DFT results

Crystal  Method  Remark  Result
GaAs/B0.9Ti0.1O1.55 interface  DFT-r2SCAN  a learned potential made the glass; this method failed its lab check  insulator density 1.670 g/cm³; insulator's optical permittivity 2.120
Be contact on InAs(001)  r2SCAN with HSE06 band edges  this method failed a lab check: a barrier's change between two contacts on one III–V crystal; this method failed a lab check: a barrier's change between two nitrides or other such compounds on Si or Ge  electron barrier -0.59 eV; hole barrier 0.84 eV
PtSeS/Mo0.75W0.25S2 bilayer  HSE06 with r2SCAN's spin-orbit shift  -  calculated lower sheet's gap 2.064 eV; calculated upper sheet's gap 2.111 eV
LaS(100) [Fm-3m] grown on Zn2SnO4(010) [Imma] [spinel (110)]  r2SCAN+rVV10  this method failed a lab check: work of separation  work of separation 3.31 J/m²